Simulation summary

Cu$_{3}$SbS$_{4}$ [#31], P-on-Sb substitution (P$_\text{Sb}$), 1/4 substitution; r2SCAN; unit-cell edge length a: 7.467 Å; b: 6.483 Å; cell length c: 6.208 Å; doped-site bond distance d$_{avg}$, averaged over the 4 nearest neighbours: 2.115 Å; volume change per atom: -2.930 %
RbScGeBr6 [P312], In substituting for Sc, 1 in 6; HSE06 (remark: doubtful: it includes the strain energy of another functional's geometry); substitution energy: 4.04 eV
Pt$_{3}$Rb$_{2}$S$_{4}$ [#69]; PBEsol; theoretical largest spacing between adjacent energy levels near the Fermi level: 1.327 eV; theoretical energy gap between occupied and unoccupied states: 1.327 eV
SbVS4 [C2/m], sheet, 1 layer; r²SCAN+D3(BJ); cleaving energy: 0.34 J m-2
Ca2Cu3, (10-10) film, about 11 Å thick; HISS; theoretical E$_{g}$: 0.00 eV
Ta3Te4 [P63/m]; PBEsol; theoretical E$_{g}$: 0.00 eV
AgLa$_{5}$Mg$_{4}$ [#123], In-on-Ag substitution (In$_\text{Ag}$), 1/4 substitution; r2SCAN; unit-cell edge length a: 3.978 Å; cell length c: 19.55 Å; doped-site bond distance d$_{avg}$, averaged over the 8 nearest neighbours: 3.394 Å; volume change per atom: 0.786 %
Ni$_{12}$Hf$_{2}$Si$_{7}$ [#147], Ge-on-Si substitution (Ge$_\text{Si}$) (6-fold site), 1/14 substitution; r2SCAN; substitution energy: 0.42 eV
SnMg$_{4}$SiO$_{8}$ [#12], neutral O vacancy (V$_\text{O}$) (next to 3 Mg and 1 Sn), 28-atom supercell, referenced to the pure elements; SCAN+rVV10 (remark: doubtful: it includes the strain energy of another functional's geometry); formation enthalpy: 4.99 eV
Al$_{4}$Pt$_{2}$Ti [#166], (0001) surface plane, 13.8 Å thin film; r2SCAN; γ$_{surf}$: 1.66 J m-2
CsCNSe [#62], (100) surface plane, 4.0 Å thin film; HSE06; γ$_{surf}$: 0.08 J m-2
Sc4Pt2AuAg [R-3m], (11-20) surface, 9.3 Å film; HSE06; theoretical E$_{g}$: 0.00 eV